| crystal | case | method | remark | result |
|---|---|---|---|---|
| Si(100)-(2×1):H with H–Si–Si–H dimers | surface Si atom (bonded to H and 2 Si, and to O of the adsorbate; 0.1 Å above the adsorbate-free surface's top heavy atom) beside reacted MoOCl4 (split into Cl4Mo (on H) and O (on Si)), adsorbate coverage of 0.85 per nm² | r²SCAN ΔSCF on r²SCAN+rVV10 geometries | its lab check passed, but had no case like this; other products may be lower | core-level Si 2p3/2 binding energy (from the vacuum level of the adsorbate-free surface, calibrated to one measured line) 105.03 eV; core-level Si 2p3/2 binding-energy shift (relative to the substrate's own line) 1.18 eV; initial-state part of the Si 2p3/2 shift (relative to the substrate's own line) 0.52 eV; final-state (screening) part of the Si 2p3/2 shift (relative to the substrate's own line) 0.66 eV |
| bare Cu₂O (111) substrate | Si atom (in C8H21N2Si; bonded to H and 2 N, and to O of the surface) of reacted SiH2(NHtBu)2 (split into C8H21N2Si (on Cu and O) and OH (with O from the slab, with no bond to the surface)), adsorbate coverage of 0.81 per nm² | r²SCAN ΔSCF on r²SCAN+rVV10 geometries | its lab check passed, but had no case like this; another termination may be more stable; the surface is metastable, as it has a lower form; includes a rearrangement of the slab; other products may be lower | core-level Si 2p3/2 binding energy (from the vacuum level of the adsorbate-free surface, calibrated to one measured line) 106.98 eV |